According to r2SCAN on r2SCAN+rVV10 geometries, a Wulff-shaped particle of α-PbO2-type (Pbcn) GeO2 (with water at a chemical potential of -1.0 eV from a free molecule's energy at 0 K, from bulk and surface energies alone) (remark: the same calculation in r2SCAN+rVV10 missed its lab check; rough under about 2 nm) has an equivalent sphere diameter below which it is more stable than the rutile (P42/mnm) phase (at that phase's density) of 1.6 nm.